{"formula": "AsH3 adsorbed on bare Pt(111)", "case": "coverage 0.94 per nm², intact", "xc": "r2SCAN+rVV10", "remark": "at best metastable, as a reacted form is lower in r2SCAN+rVV10", "closest bonding distance of adsorbate As to surface Pt [Å]": 2.33, "maximum change in As–H bond length upon adsorption [Å]": -0.016}